Computed values

Compound, Symmetry, System, Method, Intragrain lattice thermal conductivity along a for a grain size of 100 nm [W/(m·K)], κL ∥ b (within one 100 nm grain) [W/(m·K)], Lattice thermal conductivity along the c axis within a single 100 nm grain [W/(m·K)]
CaBi2O4, "C2/m, monoclinic", at 300 K, r2SCAN, 1.6, 5.0, 2.1